mBEEF gives a (100)-oriented Pd₂Ta surface [Immm] (7.1 Å slab) (remark: doubtful: it includes the strain energy of another functional's geometry) a specific surface energy of 2.16 J/m2. HISS predicts that a (110)-oriented chalcopyrite CuBSe₂ surface (9.3 Å slab) has an EA of 3.57 eV.